Simulation summary

Calculations on OsScGe in P-62m with LAK yield a N(E) within ~0.4 eV of E<sub>F</sub> of 0.223 states/eV per atom.
With DFT (PBEsol), we obtain for Se-site S (SSe) in Ag<sub>5</sub>Se in P-62m (1 in 6) a N(E) within ~0.4 eV of E<sub>F</sub> of 0.197 states/eV per atom.